Computed values

Q: What does r²SCAN+D4 give for cubic TeBr4 [I-43m, no. 217]?
A: The E_form is -0.41 eV/atom.
In experiments on TeBr4 (C2/c), the formation enthalpy is -190.4 kJ/mol (298.15 K).

Q: What does r²SCAN give for hexagonal Hf5Zr4C [P63/mmc, no. 194] (no spin)?
A: The mass per unit volume is 10.01 g/cm^3, the atomisation energy per atom is 6.38 eV/atom and the density of states at the Fermi energy is 1.16 per eV per atom.

Q: What does PBE give for Cs2LaReO6 [Fm-3m]?
A: The mass per unit volume is 6.78 g/cm^3, the signed distance to the hull of all other phases (positive above) is 103 meV/atom and the atomisation energy per atom is 5.38 eV/atom.

Q: What does r²SCAN+U give for Ag3Ni2F7 [Cm]?
A: The cell volume per atom is 12.7 Å^3/atom.